Computed values

r²SCAN run on orthorhombic Mg5O3 [Immm] finished: E_form = -1.93 eV per atom
r²SCAN run on monoclinic Li2MgCdHfO5 [Cm] finished: mean atomic volume = 10.4 Å³ per atom
r2SCAN+U+rVV10 run on triclinic Cu2TiO4 [P-1] finished: net magnetization = 0.00 μB/atom
r2SCAN+rVV10 run on trigonal NiZnAsBr [P-3m1] finished: net magnetization = 0.00 μB/atom
r²SCAN run on tetragonal BiMnO4 [I41/amd] finished: maximum on-site magnetic moment = 1.43 μB, magnetic polarization J = 0.00 T, energy advantage of parallel spin alignment over the best alternative arrangement = -7 meV per magnetic atom
r²SCAN run on rhombohedral Hf2Nb2Mn6GaAl(11-23) surface [R3m] finished: γ_surf = 2.25 J/m2
r2SCAN+rVV10 run on Au3SeF [P-1] finished: theoretical band gap Eg = 0.00 eV
r2SCAN+U run on monoclinic Mg13Cd3Zn2Ni3O21 [Cm] finished: shear modulus μ = 103 GPa, tensile modulus = 257 GPa
r2SCAN, harmonic run on monoclinic YAlB2O6 [C2/c] finished: r2SCAN frequency of the lowest optical mode at Γ (negative values denote imaginary frequencies) = 106 cm⁻¹, max. phonon frequency at q = 0 (r2SCAN, without NAC) = 1090 cm⁻¹, r2SCAN frequency of the softest cell-doubling mode (imaginary shown as negative) = 100 cm⁻¹, r²SCAN minimum phonon frequency (negative if imaginary, otherwise set to 0) = 0 cm⁻¹, maximum phonon frequency (r2SCAN) = 1230 cm⁻¹, mean phonon wavenumber at the r²SCAN level = 552 cm⁻¹
r²SCAN run on tetragonal InGaO2 [I4/mmm] finished: theoretical direct gap Eg^dir = 0.60 eV
r²SCAN run on SrMg(CO3)2 [R-3] finished: net magnetization = 0.00 μB/atom
r²SCAN run on triclinic (NO2)2Zr4(NO3)(PO4)2(OH)F10 [P1] finished: E_form = -2.38 eV per atom